When Ta2N3F [P-1] is calculated with DFT (r2SCAN), the driving force (−ΔE) for reaction with solid copper is 0.00 eV per Cu atom and the first-step mass gain due to Cu uptake is 0.0 %.
When TaV5C4 [C2/m] is calculated with DFT (r2SCAN) (remark: the crystal is unstable), the driving force (−ΔE) for reaction with solid copper is 0.16 eV per Cu atom.